Q: What does ωB97M-V//ωB97X-D3(BJ) give for the formation of the MgH⁺/H⁻ ion pair in electron collisions with free MgH2 molecules (remark: not checked against measurements)?
A: The thermochemical threshold Eth(0 K) is 9.16 eV.

Q: What does r2SCAN+rVV10 give for the reaction O-H* + SiMe3(NC4H8) → O-SiMe3* + pyrrolidine (first ligand exchange) on α-cristobalite SiO2(101) with 4.9 single silanols per nm² (1.63 nm² cell) (remark: not checked against measurements; includes a rearrangement after desorption; the by-product is still bonded)?
A: The desorption energy of the gas-phase product is -0.25 eV.

Task: estimate the r2SCAN on r2SCAN+rVV10 geometries result for a free-standing (101) film of 6 cation layers cut from polar orthorhombic (Pca21) HfO2 (polar axis c, bare) (remark: not checked against measurements).
Answer: bulk energy difference ΔE, parent phase minus monoclinic (P21/c) phase 61.7 meV per cation

Q: What does CCSD(T)//ωB97X-D3(BJ) give for the formation of the PCl4⁺/Cl⁻ ion pair in electron collisions with free PCl5 molecules (remark: not checked against measurements)?
A: The thermochemical threshold Eth(0 K) is 5.68 eV.

Task: estimate the LAK with a full core hole on r2SCAN geometries result for an O atom (neighbours Ga at 1.89 Å (which has 4 O), Zn at 1.98 Å (4 O), In at 2.03 Å (4 O)) in a-InGaZnO (In:Ga:Zn = 1:1:2) (defect-free, melt-quenched sample 4, broadened by 1 eV, energy scale aligned to the experimental peak of ZnO) (remark: such values missed their lab check; a learned potential made the glass).
Answer: E_onset (O K-edge, σ = 0.25 Mb) 531.28 eV, O K-edge XAS centroid (528–548 eV) 538.45 eV, energy position of peak 1 of 2 in the O K-edge X-ray absorption near-edge structure 535.3 eV and O K-edge NEXAFS peak energy (2nd peak out of 2) 546.7 eV

Task: estimate the RPBE on rescaled r2SCAN geometries result for a free-standing (101) nanofilm (thickness 1.87 nm) of Al2Cu (I4/mcm) (30 atomic layers thick, terminated on each side by Al 0.34 Å above the next Cu plane before relaxation, current in the [1-1-1] direction at 300 K) (remark: not checked against measurements).
Answer: G_ball/W 15.1 G₀/nm, conductance per unit cross-section in the ballistic limit 0.614 ×10¹⁵ S/m², ratio of ballistic conductance per cross-sectional area to that of the bulk 0.632 and conductivity ratio σ/σ_bulk assuming equal, constant relaxation times 0.398

Task: estimate the r2SCAN ΔSCF on r2SCAN+rVV10 geometries result for a surface Si atom (bonded to 4 Ni and Si, and to Si of the adsorbate; 0.1 Å above the adsorbate-free surface's top heavy atom) beside intact adsorbed SiHCl3 on clean (010)-oriented NiSi surface (Pnma convention, b shorter than a and c) (θ = 0.89 nm⁻²) (remark: its lab check passed, but had no case like this; the thin slab distorts; the surface is metastable, as it has a lower form; at best metastable, as a reacted form is lower).
Answer: silicon 2p3/2 electron binding energy below the Fermi level after calibration against a single experimental peak 99.18 eV, Si 2p3/2 BE shift from the substrate signal -0.38 eV, Si 2p3/2 initial-state shift vs. the substrate line -0.40 eV and screening component of the substrate-referenced silicon 2p3/2 binding-energy shift 0.02 eV

Q: What does ωB97M-V/SMD//B3LYP-D4 give for the aqueous cleavage of the Zn-O bond of Zn(OH)(H2O)2-OZn(OH)(H2O)2 (a cluster model of an oxide of In, Ga, Zn or Sn, such as IGZO or ITO) by Cl⁻ (3 further explicit waters, etchant at 1 mol/L, a path on which the metal first binds the new group) (remark: this method missed its lab check; includes the metal's uptake of water; the metal may hold too few waters; forms with a further bridge, which can be much lower, were left out)?
A: The electronic energy of the reactant complex relative to the isolated reactants is -73.9 kJ mol⁻¹, the electronic energy ΔE of the first TS (formation of the zinc-chlorine bond) with the isolated reactants as zero is -65.5 kJ mol⁻¹, the electronic energy of the uncleaved intermediate with a new non-water group attached to the metal, relative to the sum of the isolated reactant energies is -94.8 kJ mol⁻¹, the electronic energy of TS2 (Zn-O bond cleavage and H transfer) relative to the separated reactants is -57.0 kJ mol⁻¹ and the ΔE_elec of the product complex vs. separated reactants is -86.4 kJ mol⁻¹.